First-principles data

According to HSE06, triclinic Bi5Sb3O14 [#2] has a computed band gap Eg of 2.38 eV. At the BLYP level, orthorhombic Mo3CrC4 [#44] shows a computed band gap Eg of 0.00 eV. At the r²SCAN-L level, a slab model of the (0001) surface of AsTe2 (approximately 11 Å thick, with S on the outermost Te sites) shows a computed band gap Eg of 0.00 eV. At the HISS level, orthorhombic LaY2IrO7 [#63] (remark: doubtful) shows a computed band gap Eg of 1.75 eV. At the HISS+SOC level, the (010) surface of orthorhombic SrMg2O3 [#71] (6.2 Å thin film) shows a computed band gap Eg of 4.05 eV. According to HISS, monoclinic Sc2InN3 [#15] has a computed band gap Eg of 3.14 eV. According to PBEsol, the (010) surface of orthorhombic Sc3Ir2Co [#65] (13.4 Å thin film) has a computed band gap Eg of 0.00 eV. At the r2SCAN level, Pt3Ni2Al [Cmmm] shows a computed band gap Eg of 0.00 eV. According to r²SCAN+D4, the (100) surface of tetragonal MgAgCu2 [#119] (5.8 Å thin film) has a computed band gap Eg of 0.00 eV. Experimentally, Pd3B (Pnma) has a band gap of 0 eV (metallic, no gap). According to WC, hexagonal Pd3B [#182] has a computed band gap Eg of 0.00 eV. At the HSE06 level, tetragonal MgBeZn2O4 [#121] shows a computed band gap Eg of 3.96 eV. At the HSE06 level, Ta3Mo3C5N [P2] shows a computed band gap Eg of 0.00 eV.